Ge2Bi3SbTe8, sheet, +1.5% biaxial strain in its plane by PBEsol → conduction band minimum below the vacuum level 4.46 eV
BiInO3 (space group R32), +1.5% shear strain between [1-100] and [11-20] by PBEsol → mean distance to the closest neighbouring atom 2.221 Å, distance from bismuth to the closest atom in its first coordination shell 2.288 Å, longest Bi bond length in the first coordination shell 2.477 Å
MnI2, two-dimensional crystal by r2SCAN → VBM depth below vacuum 5.98 eV
TiSiO4 (space group P-421m, tetragonal) by rigid-ion Morse (force field) (remark: without LO-TO splitting) → highest Γ-point phonon frequency 962 cm^-1